Q: What does r²SCAN give for Ba3CaRuO6 in R-3c, #167?
A: The density is 6.05 g/cm^3.

Task: estimate the r²SCAN result for Sr2C3 in Fdd2 (remark: elastically unstable).
Answer: density 3.72 g/cm^3

Q: What does r²SCAN give for CeEr3S6 in P2_1/m, #11 (remark: 4f levels left out)?
A: The density is 5.96 g/cm^3 and the net moment μ_net not counting the erbium 4f electrons is 1 μB per formula unit.

Task: estimate the r²SCAN result for Ti5VSb2 in P-4m2, #115.
Answer: density 6.40 g/cm^3